Ca5Mg2Zn2Ga [P4/mbm] was studied in DFT (r2SCAN), where its calculated bandgap equals 0.00 eV. Within r2SCAN+rVV10, C13H12BrF3O2 [P2_1] is found to have a volume of 10.1 Å3/atom.